1. silicon dangling bond with two O back-bonds and one Si back-bond near the SiO2/Si(111) interface, 1.4 Å into the amorphous SiO2 from interface 1, total charge 0, reaction: Si• + H2O → Si-OH + H: r2SCAN (remark: one path at one site in one model; the bonds that change differ from those named; the released atom ends up bonded, not free; an end point may not be fully relaxed; only one step of a longer route, starting from an intermediate; not checked against measurements) energy of the transition state relative to the neutral dangling bond alone and H2O in the gas -0.53 eV, energy of the final state relative to the neutral dangling bond alone and H2O in the gas -1.20 eV